First-principles data

Calculations on spinel zinc orthostannate with HSE06@PBE yield a calculated largest E_g near the Fermi energy of 2.348 eV and a calculated E_gap (HOMO-LUMO) of 2.348 eV. Calculations on Hf3ZrNb4N8 (space group P-6m2) with GGA-PBE yield a density of electronic states g(E) within roughly 0.4 eV on either side of the Fermi level of 0.364 states/eV per atom. Calculations on PbMg3Ca4Ge4 (space group P-43m, No. 215) with GGA-PBE yield a bulk elastic modulus of 36 GPa. Calculations on N on the O site (site 5 of 6) in ordered Mg0.5Zn0.5O (space group P3m1, No. 156) (1 in 18) with GGA-PBE yield a net spin magnetisation per cell of 0.989 Bohr magnetons and a largest local magnetic moment (spin contribution) of 0.684 Bohr magnetons. Calculations on CoHfSi (space group F-43m, No. 216) with PET-OMat-S (machine-learned potential) yield a bulk elastic modulus of 144 GPa. Calculations on Na3BSeS2 (space group C2/c) with LDA+SOC yield an orientationally averaged effective hole mass (harmonic average) of 1.644 m_0. With GGA-PBE, we obtain for substitutional Ag (site 1 of 2) in germanium (Ge) (space group P6_3/mmc, No. 194) (1 in 36) a density of electronic states g(E) within roughly 0.4 eV on either side of the Fermi level of 0.459 states/eV per atom. Experimentally, SnS2 (P-3m1) has a band gap of 2.28 eV (single crystal, p-type, halogen-free vapor transport, 5% excess sulfur). With GGA-PBEsol, we obtain for the (001) surface of SnS2 (space group Fd-3m) (5.2 Å film) a calculated VBM–CBM gap of 1.30 eV. Calculations on a neutral N vacancy (next to 1 Ge, 1 Si and 2 Sn) in Sn2Ge3SiN8 (space group C2/m) (28-atom cell) with GGA-PBEsol (remark: doubtful) yield a net spin magnetisation per cell of 0.089 Bohr magnetons and a largest local magnetic moment (spin contribution) of 0.016 Bohr magnetons. Calculations on a neutral O vacancy defect in Ti2N2O (space group Cmc2_1, No. 36) (30-atom cell) with r²SCAN yield a calculated largest E_g near the Fermi energy of 2.012 eV and a calculated E_gap (HOMO-LUMO) of 0.508 eV. Calculations on Zn2PdAu(110) (space group Fm-3m, No. 225) (4.4 Å film) with DFT-LDA (remark: doubtful: it includes the strain energy of another functional's geometry) yield a surface energy γ of 1.70 J/m². With DFT-LDA, we obtain for AlInPSb(11-20) (space group R3m, No. 160) (6.3 Å film) an ionization potential of 5.18 eV. Calculations on InBP2 (space group P3m1, No. 156) with GGA-PBE yield a density of electronic states g(E) within roughly 0.2 eV on either side of the Fermi level of 0.105 states/eV per atom. Calculations on the (110) surface of Fe3CoB2 (space group Fmm2) (3.5 Å film) with PET-OMat-S (machine-learned potential) yield a surface energy γ of 2.64 J/m². With GGA-PBEsol, we obtain for Al4RuOs(110) (space group C2/m, No. 12) (5.9 Å film) an average nearest-neighbour interatomic distance of 2.514 Å, a film thickness (nucleus to nucleus) of 4.829 Å and a shortest interatomic distance of 2.483 Å. With GGA-PBEsol, we obtain for a (11-20)-oriented surface of silver subfluoride (Ag2F) (space group P-3m1, No. 164) (7.2 Å film) (remark: doubtful: it includes the strain energy of another functional's geometry) a surface energy γ of 0.80 J/m². Calculations on Ga on the Ge site in LiGeTaO5 (space group C2/c, No. 15) (1 in 4) with SevenNet-0 (machine-learned potential) yield a substitution energy of 0.88 eV. Calculations on CeMg2Si2-type Pd2BaAs2 with GGA-PBEsol yield a volume of 21.1 A^3/atom. Calculations on a neutral F vacancy defect (next to 1 H) in KH3F4 (space group R-3c, No. 167) (32-atom cell) with GGA-PBE yield a mean radial displacement of the defect's first coordination shell (positive outward) of -0.769 Å and a largest displacement of a host atom of 0.769 Å. With PBE+D3(BJ), we obtain for a free-standing 2D crystal of zirconium molybdate (ZrMo2O8) (space group P-3m1, No. 164) (2 layers) an ionization potential of 8.82 eV. Calculations on ordered Mg0.2Zn0.8S(11-20) (space group R3m, No. 160) (3.9 Å film) with DFT-LDA yield an electron affinity of 3.10 eV. In experiments on SrRuO3 (orthorhombic), the saturation moment per atom is 0.28 μB (low temperature). Calculations on SrRuO3 (space group I4/mcm) with rVV10 yield a magnetic moment of 0.37 μ_B/atom. Calculations on a (10-10)-oriented surface of lithium nitride (Li3N) (space group P6/mmm, No. 191) (12.5 Å film) with GGA-PBEsol yield an electron affinity of 1.90 eV. With GGA-PBEsol, we obtain for magnesium orthogermanate (Mg2GeO4) (space group I-42d, No. 122) an average electron effective mass of 0.35 m_0.